## PdIn31S32 (Cm)
HSE06 results
calculated band gap: 1.23 eV

## calcium ferrite-type CaAl2O4 (Pnma)
r2SCAN results
density: 4.00 g/cm³
energy above competing phases: 32 meV/atom
cohesive energy: 6.24 eV/atom
experiment: CaAl2O4 (P21/c): density = 2.98 g/cm³ (printed as relative density)

## monoclinic Co3Pt7 (C2/m, #12)
r2SCAN+rVV10 results
largest atomic moment: 2.25 μB
magnetisation: 0.72 T
size of the spin polarisation at Fermi level: 24 %
lead of parallel spins over the best other order: 34 meV per magnetic atom

## tetragonal LiGaS2 (I-42d, #122), (211) surface
r2SCAN+rVV10 results
surface energy: 0.81 J/m²

## monoclinic P4S6 (P21/m, #11)
HSE06 results
calculated band gap: 2.87 eV

## rhombohedral SiB6 (R-3m, #166)
r2SCAN results
largest atomic moment: 0.10 μB
magnetisation: 0.11 T
size of the spin polarisation at Fermi level: 17 %

## RbCu2TaTe4 (Ama2)
r2SCAN results
net moment: 0.00 μB per atom

## rhombohedral Tm6WO12 (R-3, #148)
HSE06 results
remark: 4f levels left out
calculated band gap: 4.44 eV